Within HSE06+D3(BJ), C$_{10}$H$_8$Br$_2$Cl$_2$N$_2$Pd (P$\bar{1}$) (pressurized to 1 GPa) is found to have a calculated minimum vertical band gap of 4.157 eV and a harmonic average of the effective mass of holes over crystal directions of 1.959 m_0.

Within DD-RSH-CAM, zinc-blende cadmium selenide is found to have a calculated minimum vertical band gap of 1.583 eV. Experiment gives it a band gap of 1.7 eV (zincblende, 300 K).

Within PBE0-1/3, chalcopyrite magnesium germanium arsenide (+2.4% isotropic strain within the (100) plane) is found to have a calculated minimum vertical band gap of 2.463 eV.

Within HISS, ZrCuLa$_3$S$_7$ (P6$_3$) (+1.2% isotropic strain within the (10$\bar{1}$0) plane) is found to have a calculated minimum vertical band gap of 3.261 eV and a harmonic average of the effective mass of holes over crystal directions of 1.223 m_0.

magnesium cyanamide (R$\bar{3}$m) (ε_[0001] = -1%, uniaxial) was studied in DFT-HSE06, where its calculated minimum vertical band gap equals 5.823 eV, its harmonic average of the effective mass of holes over crystal directions equals 1.110 m_0, its strain energy E$_s$ equals 1.225 meV per atom and its uniaxial normal stress (compression negative) equals -3.572 GPa.

Within HSE06@PBE, CdPbS$_2$ (P3m1) (pressurized to 0.5 GPa) is found to have a calculated minimum vertical band gap of 2.506 eV.

Within B3LYP, SnGeSSe (P2$_1$/m) (+1% isotropic strain within the (001) plane) is found to have a calculated minimum vertical band gap of 2.297 eV.

GaTlF$_6$ (R$\bar{3}$) (+3% isotropic strain within the (0001) plane) was studied in GW (G0W0@HSE06), where its calculated minimum vertical band gap equals 6.806 eV.

Ca4MgCdP2As2 (Cm) was studied in DFT-r2SCAN, where its calculated minimum vertical band gap equals 1.789 eV.

CIN (R3m) was studied in HISS+SOC, where its calculated minimum vertical band gap equals 6.159 eV and its harmonic average of the effective mass of holes over crystal directions equals 1.544 m_0.

Within DFT (LDA), Al2CuAgO4 (P-6m2) is found to have a calculated minimum vertical band gap of 2.218 eV.

lanthanum vanadite (Imma) was studied in DFT-HSE06 (remark: doubtful), where its calculated minimum vertical band gap equals 2.851 eV.

Within evGW0@r²SCAN, Cd$_6$S$_2$SeTe$_3$ (Cm) (+2% isotropic strain within the (001) plane) is found to have a calculated minimum vertical band gap of 1.171 eV.

xenon (Fm$\bar{3}$m) (pressurized to 4 GPa) was studied in rev-vdW-DF2, where its calculated minimum vertical band gap equals 6.393 eV. As measured, Xe (solid, Fm-3m) at ambient pressure has a band gap of 9.3 eV (55 K).

C$_2$H$_4$O$_2$SSe (Pc) (ε_[010] = -1%, uniaxial) was studied in DD-PBE0, where its calculated minimum vertical band gap equals 6.245 eV.

AlGaSe$_3$ (Cmc2$_1$) (ε_[001] = +1%, uniaxial) was studied in DFT (LDA), where its calculated minimum vertical band gap equals 0.814 eV.